Simulation summary

Sn₄Pd₂CaSrSi₂ (C2) (using the SrCaPd₂Ga₄Si₂ cell parameters) was studied in r2SCAN-L, where its electronic density of states near the Fermi level (within about 0.2 eV) equals 0.383 states/eV per atom.